DFT results

Compound  Space group  Case  Method  Refractive index at 589 nm with excitons  experimental value
KTO  Pm-3m, cubic  [001], [110] shear strain component = +3.6%  HSE06+BSE  2.350  unstrained KTaO3 (cubic perovskite, Pm-3m): refractive index 2.24 (at 633 nm, 298 K)
Mg4Si3GeN8  P1  +1.2% uniaxial strain along [010]  HSE06+BSE  2.206  -
HNZr  F-43m, cubic  -  HSE06+BSE  3.677  -
Ga4MgO7  C2/c, monoclinic  P = 1.5 GPa  HSE06+BSE  1.894  -
rhombohedral LAO  -  +2.4% biaxial strain parallel to (10-10)  HSE06+BSE  2.155  unstrained LaAlO3 (R-3c): refractive index 2 (single crystal, at 611 nm)
ordered Sc0.25Al0.75N  Amm2, orthorhombic  uniaxial strain ∥ [010]: -0.8%  HSE06+BSE  2.393  -
gallium antimonate  C2/m, monoclinic  -  HSE06+BSE  1.975  -
Mg3SSe2  Immm  -  HSE06+BSE  2.672  -